Computed values

Compound; Symmetry; Case; Functional; Remark; Result
amorphous gallium-zinc oxide (5:1 Ga:Zn); -; "O atom (bonded to 2 Ga and 1 Zn; 3.99 Å from the defect) at interstitial H (charge +1; as a hydroxyl; nearest metals Ga at 2.3 Å, Ga at 2.4 Å, Ga at 2.6 Å, Zn at 2.6 Å and Ga at 3.1 Å)"; HSE06 on r2SCAN geometries; "such values missed their lab check; a learned potential made the glass"; ¹⁷O quadrupole coupling constant (C_Q) 5.82 MHz
amorphous indium-gallium oxide (1:2 In:Ga); -; O atom (neighbours Ga at 1.83 Å (which has 4 O), Ga at 1.89 Å (4 O), In at 2.16 Å (4 O)), undefected host, quenched structure no. 4, broadening width 1 eV, energies corrected to reproduce the experimental peak in ZnO; LAK with a full core hole on r2SCAN geometries; "not checked against measurements; a learned potential made the glass"; "X-ray absorption cross-section σ at O K-edge peak 1 of 3 1.22 Mb; cross section at the 2nd of 3 maxima in the O K-edge NEXAFS 1.13 Mb; O K-edge XAS peak height (absolute cross section, 3rd of 3 peaks) 0.39 Mb"
gaseous Ru(C6H6); -; name: (benzene)ruthenium; binary-encounter-Bethe (BEB) theory on G0W0 levels//ωB97X-D3(BJ); not checked against measurements; "electron-impact ionisation rate coefficient for Maxwellian electrons at kT = 2 eV 3e-15 m³/s; electron-impact ionisation rate coefficient for Maxwellian electrons at kT = 3 eV 1.4e-14 m³/s; electron-impact ionisation rate coefficient for Maxwellian electrons at kT = 5 eV 5.6e-14 m³/s; electron-impact ionisation rate coefficient for Maxwellian electrons at kT = 10 eV 2.1e-13 m³/s"
bare (0001)-oriented rhenium surface; -; ordered monolayer of the thiol C10H5F17S (R-SH → RS* + ½ H2, R = 1H,1H,2H,2H-perfluorodecyl), areal density 3.05 nm⁻², 1-molecule supercell; BEEF-vdW on rev-vdW-DF2 geometries; not checked against measurements; "energy change per molecule on reaction of the gas with the uncoated surface (negative if energy is released) -2.47 eV; work function of the unfunctionalized surface 5.23 eV"
H3O⁺-assisted cleavage of the Hf–N bond in Hf(OH)3-NH2 (a model cluster for the oxidized hafnium nitride surface) by HF in water; -; with 3 extra waters treated explicitly, 1 mol L⁻¹ preassembled etchant, metal first coordinates the incoming group; ωB97M-V/SMD//B3LYP-D4; "this method missed its lab check; includes the metal's uptake of water; the metal may hold too few waters"; "electronic complexation energy (reactant complex minus separated reactants) -249.0 kJ/mol; electronic energy of the first transition state (Hf-F bond formation) relative to the separated reactants -219.6 kJ/mol; relative electronic energy of the intermediate with the bond uncleaved and a new ligand other than water at the metal center (separated reactants = 0) -291.3 kJ/mol; E_el(TS2, Hf–N cleavage) − E_el(separated reactants) -252.4 kJ/mol; electronic energy of the post-reaction complex with respect to the separated reactants -295.4 kJ/mol"
amorphous InGaZnO_x (In/Ga/Zn molar ratio 2/3/1); -; "Ga atom (bonded to 4 O; 3.86 Å from the defect) at an O vacancy (charge +2; the missing O was bonded to 1 In and 2 Ga; nearest metals Ga at 2.0 Å, In at 2.0 Å, Ga at 3.0 Å, Ga at 3.1 Å and Ga at 3.5 Å)"; HSE06 on r2SCAN geometries; "such values missed their lab check; a learned potential made the glass"; ⁷¹Ga quadrupole coupling constant (C_Q) 27.8 MHz
Ge(111) with every atop Ge site capped by one H atom; -; ordered monolayer of the alkene C10H20 (Ge-H* + R-CH=CH2 → Ge-CH2CH2R*, R = octyl), areal density 4.81 nm⁻², 2-molecule supercell; optB88-vdW on rev-vdW-DF2 geometries; not checked against measurements; energy change per molecule on reaction of the gas with the uncoated surface (negative if energy is released) -2.26 eV
F-43m InSb host with carbon incorporated at 3.12% of the antimony lattice positions (4.5×10²⁰ cm⁻³); -; non-SOC calculation, ordered array of charge-neutral dopants, undoped r2SCAN+rVV10 cell parameters; LAK on r2SCAN geometries; the same calculation in HSE06 missed its lab check; calculated ΔE_g on doping (host-like band edges) -0.246 eV
(111) face of TiN with NH filling all positions of the missing next nitrogen layer; -; "surface N atom (bonded to H and 3 Ti, and to Mg of the adsorbate; 0.1 Å above the adsorbate-free surface's top heavy atom; one of 2 alike) beside the adsorbed product of the step N-H* + MgCp2 → N-Mg(C5H5)* + CpH, adsorbed at an areal density of 1.08/nm²"; PBEsol ΔSCF on r2SCAN+rVV10 geometries; "its lab check passed, but had no case like this; an idealized termination; the product may have lower forms"; "binding energy of the N 1s photoemission line (zero at the Fermi level, calibrated using one measured line) 396.99 eV; ΔE_B(N 1s) relative to the substrate line -0.44 eV"
beta-Ga2O3; C2/m; Li on Ga's site next to Si on Ga's site, charge -1, at a 4-fold site of Ga and a 6-fold site of Ga, C1 symmetry, local vibrational mode: the 3rd highest of 4, mainly a stretch of O-Si; DFT-r2SCAN; -; "modal KE fraction (O neighbour, 1.65 Å from defect Si) 0.53; mode kinetic energy fraction on the defect Si 0.27; modal KE fraction (O neighbour, 1.61 Å from defect Si) 0.06"
the reaction Al(dmap)I2* → AlI2* + dmap* on Al-terminated NiAl(100); -; dmap: 1-dimethylamino-2-propoxide; rev-vdW-DF2; "this method puts whole depositions too far uphill; an adsorbate has partly split"; energy of reaction with all species adsorbed separately 0.04 eV
amorphous In-Zn oxide (In:Zn = 1:5); -; "H atom (neighbours Zn at 1.62 Å (which has 3 O); nearest O at 2.46 and 2.76 Å; H at 1.50 Å) at two interstitial H from a split H2 (charge 0; as one H on metal and a hydroxyl; the metals nearest to either H are Zn at 1.6 Å, Zn at 2.4 Å, Zn at 2.5 Å, In at 2.6 Å and In at 2.7 Å)"; LAK on r2SCAN geometries; "such values missed their lab check, which had only other elements; a learned potential made the glass; includes a lasting rearrangement of the glass"; "electric quadrupole coupling constant C_Q of the ²H nucleus 0.056 MHz; electric field gradient asymmetry parameter 0.43"
Ru; P63/mmc; ordered Y-for-Ru substitution (1 per 16 Ru sites), charge-neutral Ru15Y cell with P-6m2 symmetry; DFT-r2SCAN; -; "average lattice constant a (per host unit cell) 2.737 Å; c_avg (host-cell basis) 4.352 Å"
the gas-phase reaction CoCp(CO)2 + Si(OH)(OSiH3)3 → Co(OH)(CO)2 + Si(OSiH3)3(cyclo[CHCHCHCHCH]); -; "second reactant: a molecular model of a lone silanol; surface modeled: silica"; ωB97M-V//ωB97X-D3(BJ); "not checked against measurements; the saddle lies below the separated products; another of the model's groups binds in the highest saddle, which may lie too low"; ΔH‡(298 K) relative to separated reactants on the triplet surface 136.6 kJ/mol
bare GaAs(110); -; "surface Ga atom (bonded to 3 As, and to Co of the adsorbate; 0.3 Å below the adsorbate-free surface's top heavy atom) beside intact adsorbed CoCp(CO)2, coverage 0.74 per nm²"; r2SCAN ΔSCF on r2SCAN+rVV10 geometries; "its lab check passed, but had no case like this; its calibration, in a metal, may not carry over"; Ga 2p3/2 BE (vs. E_vac of the adsorbate-free surface, one-point calibration to experiment) 1121.91 eV
bare (0001)-oriented cobalt surface; -; "surface Co atom (bonded to 9 Co, and to Hf of the adsorbate; 0.1 Å below the adsorbate-free surface's top heavy atom; one of 2 alike) beside intact adsorbed HfF4, adsorbed at an areal density of 1.19/nm²"; r2SCAN+rVV10; -; "Co-Co bond length (min) 2.35 Å; longest Co–Co bond length 2.49 Å; Co–Hf bond length to the adsorbate 2.93 Å"
a shorted capacitor of wurtzite Al0.67Sc0.33N (0001) between Mo(110) electrodes; -; 8 cation planes thick, ordered alloy with zigzag chains of the rarer cation, bcc Mo strained to fit the film, abrupt single-domain model, with 1 N removed and 1 O added for each outermost cation at its top interface, polarized away from the top interface; PBEsol with a finer k-mesh on r2SCAN+rVV10 geometries; the same calculation in HSE06 missed its lab check; "n-type Schottky barrier with polarisation pointing away from the interface 0.76 eV; electron barrier height for polarization directed toward the interface 1.20 eV; φ_Bp at the interface where P points from the electrode into the film 2.16 eV; hole Schottky barrier height with polarization pointing toward the interface 1.72 eV"
hydroxylated α-Al2O3(0001), with 15.3 bridging OH per nm²; -; reaction O-H* + AsCl3 → O-AsCl2* + HCl (first ligand exchange), 1.37 nm² cell; r2SCAN+rVV10; -; product bond length r(As–O) for the newly formed bond 1.74 Å
the gas-phase dissociative ionization e⁻ + LaEt2(OH) → LaEt(OH)⁺ (rearranged) + C2H5 + 2 e⁻; -; -; CCSD(T)//ωB97X-D3(BJ); not checked against measurements; thermochemical threshold at 0 K 7.33 eV
amorphous gallium-zinc oxide (1:2 Ga:Zn); -; "Ga atom (with a share of the trapped electrons; neighbours O at 1.88, 1.94, 1.96 and 2.11 Å; nearest metal Ga at 2.56 Å; 1.87 Å from the defect) at an O vacancy holding one H (charge -1; as H on metal; the missing O was bonded to 3 Ga; nearest metals Ga at 1.5 Å, Ga at 1.9 Å, Ga at 2.0 Å, Zn at 2.5 Å and Zn at 3.4 Å)"; HSE06 ΔSCF on r2SCAN geometries; "not checked against measurements; a learned potential made the glass; it may ionize in a larger cell; metals trap two of the electrons, and in HSE06 such forms are almost never as stable as charge +1; without the cell's charged background, about 0.2 eV higher per unit of positive charge"; Ga 2p core-level binding energy shift relative to the Ga average in the defect-free film -0.98 eV
GaP; -; Nb atom occupying a Ga lattice site (NbGa), N↑ − N↓ equivalent to 1 μB at q = +1 and 2 μB at q = 0; HISS; "from an extrapolated curve; such barriers missed their lab check, and real ones can be far lower"; classical hole capture barrier at charge 0 from the configuration coordinate diagram 0.35 eV
zircon-type HfSiO4; -; vacant O site neighboring a Ti atom occupying a Hf lattice site (VO–TiHf), charge +1, spin 1/2, about Cs symmetry, nucleus: O with 1 Si at 1.62 Å, 1 Ti at 2.02 Å and 1 Hf at 2.20 Å, 2.02 Å from the atom with the most spin; r2SCAN on HSE06 geometries; in a test radical the isotropic part was over 25% off the all-electron value; "¹⁷O A_iso 3.32 MHz; anisotropic part b of the ¹⁷O hyperfine interaction (A∥ = a_iso + 2b) -1.60 MHz"
first saddle point on the aqueous acid-hydrolysis path with H3O⁺ for Si-O bond cleavage in the SiO2 model cluster SiF3-OSi(OH)3; -; "2 further explicit waters, etchant at 1 mol/L, associative path; at this point: Si-O forms"; ωB97M-V/SMD//B3LYP-D4; -; "Si-O WBO (bond to leaving group) 0.73; IAO-derived charge of the silicon center 2.08 e; intrinsic atomic orbital (IAO) charge of the departing oxygen -1.02 e; Wiberg index for the partially formed Si-O bond 0.25"
AbbA BaaB stacking of GaSe-type Ga2SeTe (Se-Ga-Ga-Te from the bottom) on GaSe-type Ga2SeTe (Te-Ga-Ga-Se from the bottom); -; anion positions in capital letters, lowest atomic plane first; optB86b-vdW; "not checked against measurements; sensitive to the choice of valence shells"; interlayer spacing d (between the facing atomic planes) 3.197 Å
Zr-O bond breaking by OH⁻(aq) in ZrO2 modeled as a Zr(OH)F2-OZr(OH)3 cluster; -; 3 additional explicit water molecules, 1 M etchant, hydrolysis; LC-ωPBE-D3(BJ)/SMD//B3LYP-D4; "this method missed its lab check; includes the metal's uptake of water; the metal may hold too few waters; forms with a further bridge, which can be much lower, were left out"; "G(reactant complex) − G(separated reactants) at 25 °C -141.5 kJ/mol; Gibbs free energy of activation for Zr–O bond cleavage at 25 °C relative to the separated reactants -79.7 kJ/mol; Gibbs free energy of the product complex relative to the separated reactants at 25 °C -95.7 kJ/mol"
thermal ALD of CuAl2 on Al/Cu-terminated θ-CuAl2(101) from Cu(acac)2, then AlH3(N(CH3)3); -; doses: 10 Pa for 2 s then 100 Pa for 10 s, with 5 s purges, acac: acetylacetonate; a mean-field microkinetic model on optB88-vdW//rev-vdW-DF2 (worse than guessing on published processes); "this model missed its lab check; growth from the precursor alone may be false; the precursor already loosens a ligand as it lands; the model has no sink for the precursor's carbon, so any that stays limits growth; saturation is unsure, as dense layers rebuild the surface; the cycles deposit an excess of the co-reactant's metal, off the film's composition, with solid Al2O3 favoured; the co-reactant alone keeps depositing its own metal"; "net growth per cycle of aluminum at a deposition temperature of 300 °C 79000 atoms/nm²; net growth per cycle of copper at a deposition temperature of 300 °C 1.2 atoms/nm²"
three-step thermal ALD of Rh on the Rh(100) surface with sequential [RhCl(PF3)2]2, O2 and H2 exposures; -; doses: 10 Pa for 2 s then 100 Pa for 10 s then 100 Pa for 10 s, with 5 s purges; a mean-field microkinetic model on RPBE//rev-vdW-DF2 (worse than guessing on published processes); "this model missed its lab check; saturation is unsure, as dense layers rebuild the surface; self-limited growth"; "net growth per cycle of rhodium at a deposition temperature of 100 °C 6.9 atoms/nm²; net growth per cycle of rhodium at a deposition temperature of 200 °C 6.9 atoms/nm²; net growth per cycle of rhodium at a deposition temperature of 300 °C 7.0 atoms/nm²"
CpZr(NMe2)3 adsorbed on clean Ta(110); -; 0.81 intact molecules per nm²; r2SCAN+rVV10; "partly dissociated, with a bond stretched by over 18%; at best metastable, as a reacted form is lower in r2SCAN+rVV10"; "shortest adsorbate–surface Zr–Ta distance 3.01 Å; shortest adsorbate–surface C–Ta distance 2.19 Å; shortest adsorbate–surface N–Ta distance 2.27 Å; largest Δd(Zr-C) on adsorption 2.298 Å; largest change in C-C bond length on adsorption 0.132 Å; largest Δd(Zr-N) on adsorption 0.129 Å"
rutile SnO2; P42/mnm; Co on Sn's site, net spin 1 μB at charge 0 and 2 μB at charge -1, in a metastable form at charge -1; DD-r2SCAN; a lower electronic state was found; "acceptor level (0/-) above E_v 1.79 eV; acceptor level (0/-) below E_c 2.20 eV"
V_In near the Al2O3/In-terminated InP(001) interface; -; 9.4 Å into the InP from interface 2, the lower cation-terminated (001) face of InP against Al2O3, at a site bonded to 4 P; DFT-HSE06; "one site in one model; the defect moves or rebonds away from this site; this method missed its lab check"; "U_eff (q = 0) 0.07 eV; U_eff (q = -1) -0.46 eV; U_eff (q = -2) 0.17 eV"
amorphous tin zinc oxide (Sn:Zn = 1:1 in atomic ratio) with interstitial hydrogen; -; sample #2, 155 atoms; HSE06 (relaxed in HSE06) + transition-state theory with r2SCAN prefactors; "a learned potential made the glass; the activation energy is too high, to judge by measurements on In-Ga-Zn oxides"; "Arrhenius E_a of defect diffusivity D, charge +1, 100–400 °C 1.11 eV; log10 of the Arrhenius prefactor of the diffusivity in cm²/s for charge +1 between 100 and 400 °C -2.1"
hexagonal Si3N4; P63/m; cleavage along a (10-10) plane decorated with H interstitials, β-Si3N4-type structure, 4.53 H per nm² or 1 per primitive cell of the plane, neutral cell, cut between atomic planes 1.24 Å apart, with Si outermost on both sides, with H in the crystal before cleaving; DFT-r2SCAN; on a k-mesh that may miss the band edges; calculated bandgap with any defect states taken into account 2.53 eV